Sc3AsS2 in P-3m1, spin-orbit: if heavy by phonons alone in r2SCAN, at 300 K → phonon contribution to the electrical resistivity at 300 K 28.57 micro-ohm cm, electronic mean free path ℓ at T = 300 K from r²SCAN, with any spin–orbit coupling correction included 4.8 nm
PaSc₃Os₄ in No. 229 by DFT (r2SCAN) → calculated electronic band gap 0.0 eV
RbBiS₂ in No. 166 by AMSET without the carriers' screening of phonons (r2SCAN's bands fitted to HSE06's, with spin-orbit coupling) → electron mobility at 900 K (AMSET) 8 cm² V⁻¹ s⁻¹, AMSET-calculated power factor (PF) at 900 K, maximised over electron concentration 2.7 μW/(cm K²), AMSET thermopower at n = 10¹⁹ cm⁻³ and T = 900 K -338 μV/K, zT_max (n-type, 900 K, assumed κ_lat) 0.21, electron drift mobility along the second-best axis at T = 900 K from AMSET 11 cm² V⁻¹ s⁻¹, inverse electron lifetime due to polar phonons in the impurity-free crystal at 900 K 527.6 per ps
Cs5Bi2 in Ibam, (011) surface by DFT (r2SCAN) (remark: perhaps lowered by a distortion) → surface energy 0.2 J/m²
InAlSeS₂ in No. 9, temperature: 300 by DFT (r2SCAN) → lattice thermal conductivity along [001] at 300 K obtained by solving the BTE with r2SCAN force constants 4.37 W/m-K
Pd7Se4 in P21212 by phonons alone in r2SCAN, at 300 K → electron λ_mfp (300 K, r2SCAN) 3.3 nm
RbPd₅Sb₃ in No. 63 by DFT (r2SCAN) → magnetic moment per atom 0.0 Bohr magnetons per atom
BaAg₄Te₃ in No. 63, (130) face by r2SCAN+rVV10 → valence band maximum below the vacuum level 4.3 eV